Simulation summary

r²SCAN+rVV10 predicts that NaLi2ScBr6 in C2, monoclinic has an E_form of -1.83 eV atom⁻¹.
GGA-PBE gives antiperovskite Li3HS an E_form of -0.93 eV atom⁻¹.
GGA-PBE gives Hf3Ir2PdAl3 in P-62m an E_form of -0.87 eV atom⁻¹.
r²SCANh predicts that NaAu(CN)2 in R-3m, rhombohedral has an E_form of -0.11 eV atom⁻¹.
r2SCAN meta-GGA predicts that Cu4SbTe3 in Pmm2, orthorhombic has an E_form of -0.02 eV atom⁻¹.
r2SCAN meta-GGA predicts that Ti2MoB6 in R-3m, rhombohedral has an E_form of -0.87 eV atom⁻¹.
r²SCAN+rVV10 gives CuAlS2 in P-4m2 an E_form of -0.96 eV atom⁻¹.
r2SCAN meta-GGA gives Ti3Pt3Sn2Si in P3m1, trigonal an E_form of -0.95 eV atom⁻¹.
r2SCAN meta-GGA gives Mn2Ir2Al in P4/mmm, tetragonal an E_form of -0.60 eV atom⁻¹.
r2SCAN meta-GGA gives L21 TiMnRh2 an E_form of -0.76 eV atom⁻¹.
r2SCAN meta-GGA predicts that Co3Zn2 in P41212 has an E_form of 0.00 eV atom⁻¹.
r²SCAN+rVV10 predicts that UCuSb2 in P21/m, monoclinic has an E_form of -0.44 eV atom⁻¹.
r2SCAN meta-GGA predicts that TmIr in Pm-3m, cubic has an E_form of -1.03 eV atom⁻¹.
r2SCAN meta-GGA predicts that Ta6Ni8Os8Si7 in Fm-3m, cubic has an E_form of -0.48 eV atom⁻¹.
r2SCAN meta-GGA gives Ag2HgO2 in P43212, tetragonal an E_form of -0.27 eV atom⁻¹.
r2SCAN meta-GGA gives Sc4N2S3 in C2/c, monoclinic an E_form of -2.05 eV atom⁻¹.